Calculated properties

With revTPSS, we obtain for Ca3InNSb2 (#71) a calculated electronic band gap of 0.00 eV.
Calculations on K2ScInO4 (potassium scandium indium oxide) (#187) ((0001)-plane biaxial strain: +2%) with DFT-HSE06 yield a calculated electronic band gap of 3.76 eV.
With LAK, we obtain for La3Rh4Ge4 (lanthanum rhodium germanide) (#71) a calculated electronic band gap of 0.00 eV.
Calculations on NbW3S7Te (#156) with vdW-DF2 yield a calculated electronic band gap of 0.00 eV.
With DFT-PBEsol, we obtain for TiCo6Ge6 (P6/mmm) (-3% uniaxial strain along [11-20], other dimensions held) a calculated electronic band gap of 0.00 eV.
Calculations on intermetallic HfPd6Sn (#123) (same cell size and shape as HfRh6Sn) with mBEEF yield a calculated electronic band gap of 0.00 eV.
With HSE06+D3, we obtain for β-acetonitrile (C2H3N) a calculated electronic band gap of 8.22 eV.
With DFT-PBEsol, we obtain for intermetallic Mg2TlAl2 (#10) a calculated electronic band gap of 0.00 eV.